First-principles data

At the SevenNet-l3i5 (machine-learned potential) level, trigonal Co2 La1 Mg1 P2 in P-3m1 shows a lowest optical phonon frequency at Γ (imaginary shown as negative) of 89.92 1/cm.

According to PBEsol, orthorhombic K1 Nb1 O3 in Amm2 ((001)-plane biaxial strain: +2.4%) has a lowest optical phonon frequency at Γ (imaginary shown as negative) of -226.2 1/cm, an average high-frequency dielectric constant of 5.573 and a directionally averaged long-wavelength refractive index of 2.361. In experiments on unstrained K1 Nb1 O3 (Amm2), the electronic permittivity is 4.69 and the refractive index is 2.3.